DFT results

CaFe2N3 (Cmc21) (double counting: fixed, bands: pbesol, kelvin: 600) was studied in PBEsol+DMFT at 600 K with a fixed double counting, where its minimum of the magnetic-ion character at the VBM and at the CBM (DMFT, 0 if gapless or if the gap is set by a wide band) equals 0.00 %.

Ti5VCrBi (Amm2) was studied in PBEsol+DMFT at 600 K with a fixed double counting, where its minimum of the magnetic-ion character at the VBM and at the CBM (DMFT, 0 if gapless or if the gap is set by a wide band) equals 0.00 %.

VMo2Si2 (P4/mbm) (double counting: fixed, bands: r2scan, kelvin: 600) was studied in r²SCAN+DMFT at 600 K with a fixed double counting, where its minimum of the magnetic-ion character at the VBM and at the CBM (DMFT, 0 if gapless or if the gap is set by a wide band) equals 0.00 %.

Within r²SCAN+DMFT at 600 K, Mg2TiVN4 (R-3m) (double counting: following, bands: r2scan, kelvin: 600) is found to have a minimum of the magnetic-ion character at the VBM and at the CBM (DMFT, 0 if gapless or if the gap is set by a wide band) of 0.00 %.

Within PBEsol+DMFT at 600 K with a fixed double counting, Hf5Mo2Co8Al5 (I4/mmm) (double counting: fixed, bands: pbesol, kelvin: 600) is found to have a minimum of the magnetic-ion character at the VBM and at the CBM (DMFT, 0 if gapless or if the gap is set by a wide band) of 0.00 %.

Within r²SCAN+DMFT at 600 K with J = 0.6 eV and a fixed double counting, Cr3Fe3Si2P (P-62m) (j: 0.6, double counting: fixed, bands: r2scan, kelvin: 600) is found to have a minimum of the magnetic-ion character at the VBM and at the CBM (DMFT, 0 if gapless or if the gap is set by a wide band) of 0.00 %.

Within r²SCAN+DMFT at 600 K, Ti3NbO8 (P2/m) is found to have a minimum of the magnetic-ion character at the VBM and at the CBM (DMFT, 0 if gapless or if the gap is set by a wide band) of 0.00 %.

Within PBEsol+DMFT at 600 K with a fixed double counting, K2VMnH6 (Fm-3m) (double counting: fixed, kelvin: 600) is found to have a minimum of the magnetic-ion character at the VBM and at the CBM (DMFT, 0 if gapless or if the gap is set by a wide band) of 8 %.